| Formula | Case | Theory | Remark | Result |
|---|---|---|---|---|
| substitutional S on W sites at the (114)[1-10] symmetric tilt grain boundary of C11b-WSi2 | area per solute atom of 0.82 nm² | RPBE | not checked against measurements; the solute relaxes over 1 Å off that site | ΔE_seg for the lowest-energy segregation site, bulk WSi2 substitutional reference (negative = attractive) -2.00 eV |
| the aqueous cleavage of the Ti-N bond of Ti(OH)3-NHTi(OH)3 (a cluster model of the oxidised surface of a nitride of Ti) by OH⁻ | 3 further explicit waters, etchant at 1 mol/L, hydrolysis | r2SCAN-D4/SMD//B3LYP-D4 | this method missed its lab check; the metal has fewer neighbors than in many solids, so may react far more easily than its film; the metal may hold too few waters; ωB97M-V's barriers on metals are below measured ones; forms with a further bridge, which can be much lower, were left out | ΔG‡ at 25 °C (maximum rise in G from the reactants or any prior minimum) 5.7 kJ mol⁻¹; log₁₀(k_TST/s⁻¹) per bond (25 °C, [etchant] = 1 M) 11.8 |